IGZO (InGaZnO4) [P2/m], iridium on the gallium site, cation-ordered cell, M = 1 μB at charge +3, M = 0 μB at charge +2; HISS (remark: such values missed their lab check); ΔE_rel at q = +3, initial geometry q = +2 0.89 eV; dimensionless Huang–Rhys coupling constant S for the defect relaxing in charge state +3 from its charge +2 geometry 22; effective mode energy in charge state +3, one-dimensional +3/+2 configuration coordinate 34 meV; ΔE_rel at q = +2, initial geometry q = +3 0.98 eV; dimensionless Huang–Rhys coupling constant S for the defect relaxing in charge state +2 from its charge +3 geometry 24; effective mode energy in charge state +2, one-dimensional +3/+2 configuration coordinate 35 meV
α-quartz SiO2 [P3221], Sn on Si's site, net spin 0 μB at charge 0 and 1 μB at charge -1; HISS (remark: the same atoms are lower as another defect; such values missed their lab check); ΔE_rel at q = 0, initial geometry q = -1 2.30 eV; ΔE_rel at q = -1, initial geometry q = 0 1.76 eV
diamond cubic silicon [Fd-3m], substitutional iron impurity, spin-polarized, total moment 4 μB at charge state 0 and 5 μB at charge state -1; HISS (remark: the spin is unsure; such values missed their lab check); ΔE_rel at q = 0, initial geometry q = -1 0.08 eV; dimensionless Huang–Rhys coupling constant S for the defect relaxing in charge state 0 from its charge -1 geometry 2.9; effective mode energy in charge state 0, one-dimensional 0/-1 configuration coordinate 29 meV; ΔE_rel at q = -1, initial geometry q = 0 0.08 eV; dimensionless Huang–Rhys coupling constant S for the defect relaxing in charge state -1 from its charge 0 geometry 2.7; effective mode energy in charge state -1, one-dimensional 0/-1 configuration coordinate 30 meV
hafnia (HfO2) [Pca21], missing hafnium atom, spin-polarized, total moment 1 μB at charge state -3 and 0 μB at charge state -4, not the lowest-energy structure but a metastable one at charge state -4; DFT-HSE06 (remark: one charge is never the lowest (negative U); such values missed their lab check); ΔE_rel at q = -3, initial geometry q = -4 1.37 eV; dimensionless Huang–Rhys coupling constant S for the defect relaxing in charge state -3 from its charge -4 geometry 42; effective mode energy in charge state -3, one-dimensional -3/-4 configuration coordinate 28 meV; ΔE_rel at q = -4, initial geometry q = -3 1.70 eV; dimensionless Huang–Rhys coupling constant S for the defect relaxing in charge state -4 from its charge -3 geometry 51; effective mode energy in charge state -4, one-dimensional -3/-4 configuration coordinate 30 meV
wurtzite AlN [P63mc], Si on N's site, net spin 1 μB at charge +4 and 2 μB at charge +3; DFT-HSE06 (remark: it has rearranged away from the named sites; one charge is never the lowest (negative U); an unsure charge correction; such values missed their lab check); ΔE_rel at q = +4, initial geometry q = +3 1.27 eV; ΔE_rel at q = +3, initial geometry q = +4 1.98 eV
zircon-type hafnium orthosilicate, phosphorus on the silicon site, spin-polarized, total moment 0 μB at charge state +1 and 1 μB at charge state 0; DFT-r2SCAN (remark: one charge is never the lowest (negative U); from an extrapolated curve; such values missed their lab check); ΔE_rel at q = 0, initial geometry q = +1 2.67 eV; dimensionless Huang–Rhys coupling constant S for the defect relaxing in charge state 0 from its charge +1 geometry 59
cubic boron arsenide [F-43m], missing boron atom, spin-polarized, total moment 3 μB at charge state 0 and 2 μB at charge state -1; DD-r²SCAN (remark: the spin is unsure; such values missed their lab check); ΔE_rel at q = 0, initial geometry q = -1 0.16 eV; dimensionless Huang–Rhys coupling constant S for the defect relaxing in charge state 0 from its charge -1 geometry 7.6; effective mode energy in charge state 0, one-dimensional 0/-1 configuration coordinate 21 meV; ΔE_rel at q = -1, initial geometry q = 0 0.15 eV; dimensionless Huang–Rhys coupling constant S for the defect relaxing in charge state -1 from its charge 0 geometry 7.2; effective mode energy in charge state -1, one-dimensional 0/-1 configuration coordinate 20 meV
4H-silicon carbide, niobium on the silicon site, k configuration on the Si sublattice, M(q = +1) = 0 μ_B, M(q = 0) = 1 μ_B; DFT-HSE06 (remark: such values missed their lab check); ΔE_rel at q = +1, initial geometry q = 0 0.37 eV; dimensionless Huang–Rhys coupling constant S for the defect relaxing in charge state +1 from its charge 0 geometry 7.1; effective mode energy in charge state +1, one-dimensional +1/0 configuration coordinate 45 meV; ΔE_rel at q = 0, initial geometry q = +1 0.34 eV; dimensionless Huang–Rhys coupling constant S for the defect relaxing in charge state 0 from its charge +1 geometry 6.8; effective mode energy in charge state 0, one-dimensional +1/0 configuration coordinate 42 meV
wurtzite gallium(III) nitride [P63mc], interstitial tungsten, spin-polarized, total moment 2 μB at charge state +2 and 1 μB at charge state +1, not the lowest-energy structure but a metastable one at charge state +2; HISS (remark: such values missed their lab check); ΔE_rel at q = +2, initial geometry q = +1 1.39 eV; dimensionless Huang–Rhys coupling constant S for the defect relaxing in charge state +2 from its charge +1 geometry 56; effective mode energy in charge state +2, one-dimensional +2/+1 configuration coordinate 23 meV; ΔE_rel at q = +1, initial geometry q = +2 0.84 eV; dimensionless Huang–Rhys coupling constant S for the defect relaxing in charge state +1 from its charge +2 geometry 36; effective mode energy in charge state +1, one-dimensional +2/+1 configuration coordinate 20 meV
β-silicon nitride, sulfur on the nitrogen site, N site with Si coordination number 3 and average bond distance 1.74 Å, supercell moment 0 μB for charge -1, 1 μB for charge -2, metastable atomic arrangement for charge -1; HISS (remark: it has rearranged away from the named sites; one charge is never the lowest (negative U); such values missed their lab check); ΔE_rel at q = -1, initial geometry q = -2 1.26 eV; dimensionless Huang–Rhys coupling constant S for the defect relaxing in charge state -1 from its charge -2 geometry 39; effective mode energy in charge state -1, one-dimensional -1/-2 configuration coordinate 28 meV; ΔE_rel at q = -2, initial geometry q = -1 1.34 eV; dimensionless Huang–Rhys coupling constant S for the defect relaxing in charge state -2 from its charge -1 geometry 39; effective mode energy in charge state -2, one-dimensional -1/-2 configuration coordinate 30 meV
α-aluminum oxide, gallium on the aluminum site, spin-polarized, total moment 0 μB at charge state 0 and 1 μB at charge state -1; DFT-r2SCAN (remark: one charge is never the lowest (negative U); from an extrapolated curve; such values missed their lab check); ΔE_rel at q = -1, initial geometry q = 0 1.47 eV; dimensionless Huang–Rhys coupling constant S for the defect relaxing in charge state -1 from its charge 0 geometry 28
disilicon dinitride oxide (Si2N2O) [Cmc21], tin on the silicon site, spin-polarized, total moment 0 μB at charge state 0 and 1 μB at charge state -1; DFT-r2SCAN (remark: one charge is never the lowest (negative U); such values missed their lab check); ΔE_rel at q = 0, initial geometry q = -1 1.71 eV; dimensionless Huang–Rhys coupling constant S for the defect relaxing in charge state 0 from its charge -1 geometry 63; effective mode energy in charge state 0, one-dimensional 0/-1 configuration coordinate 24 meV; ΔE_rel at q = -1, initial geometry q = 0 1.48 eV; dimensionless Huang–Rhys coupling constant S for the defect relaxing in charge state -1 from its charge 0 geometry 44; effective mode energy in charge state -1, one-dimensional 0/-1 configuration coordinate 29 meV
zinc-blende Si0.5Ge0.5, niobium on the silicon site, atomically ordered alloy, net magnetization 1 μB/cell (q = 0), 2 μB/cell (q = -1); DFT-r2SCAN (remark: such values missed their lab check); ΔE_rel at q = 0, initial geometry q = -1 0.03 eV; dimensionless Huang–Rhys coupling constant S for the defect relaxing in charge state 0 from its charge -1 geometry 1.5; effective mode energy in charge state 0, one-dimensional 0/-1 configuration coordinate 19 meV; ΔE_rel at q = -1, initial geometry q = 0 0.03 eV; dimensionless Huang–Rhys coupling constant S for the defect relaxing in charge state -1 from its charge 0 geometry 1.5; effective mode energy in charge state -1, one-dimensional 0/-1 configuration coordinate 20 meV
wurtzite ZnO [P63mc], Ag on Zn's site, net spin 2 μB at charge +1 and 1 μB at charge 0; DFT-HSE06 (remark: such values missed their lab check); ΔE_rel at q = +1, initial geometry q = 0 0.50 eV; dimensionless Huang–Rhys coupling constant S for the defect relaxing in charge state +1 from its charge 0 geometry 14; effective mode energy in charge state +1, one-dimensional +1/0 configuration coordinate 25 meV; ΔE_rel at q = 0, initial geometry q = +1 0.59 eV; dimensionless Huang–Rhys coupling constant S for the defect relaxing in charge state 0 from its charge +1 geometry 17; effective mode energy in charge state 0, one-dimensional +1/0 configuration coordinate 27 meV
beta-gallium(III) oxide [C2/m], mercury on the gallium site, Ga site surrounded by 6 O atoms averaging 2.00 Å away, m_tot(q = 0) = 1 μB, m_tot(q = -1) = 0 μB; HISS (remark: such values missed their lab check); ΔE_rel at q = 0, initial geometry q = -1 1.07 eV; dimensionless Huang–Rhys coupling constant S for the defect relaxing in charge state 0 from its charge -1 geometry 32; effective mode energy in charge state 0, one-dimensional 0/-1 configuration coordinate 27 meV; ΔE_rel at q = -1, initial geometry q = 0 1.21 eV; dimensionless Huang–Rhys coupling constant S for the defect relaxing in charge state -1 from its charge 0 geometry 39; effective mode energy in charge state -1, one-dimensional 0/-1 configuration coordinate 26 meV
zinc-blende gallium(III) arsenide, interstitial iridium, spin-polarized, total moment 1 μB at charge state 0 and 0 μB at charge state -1; HISS (remark: such values missed their lab check); ΔE_rel at q = 0, initial geometry q = -1 0.21 eV; dimensionless Huang–Rhys coupling constant S for the defect relaxing in charge state 0 from its charge -1 geometry 21; effective mode energy in charge state 0, one-dimensional 0/-1 configuration coordinate 10 meV; ΔE_rel at q = -1, initial geometry q = 0 0.31 eV; dimensionless Huang–Rhys coupling constant S for the defect relaxing in charge state -1 from its charge 0 geometry 25; effective mode energy in charge state -1, one-dimensional 0/-1 configuration coordinate 12 meV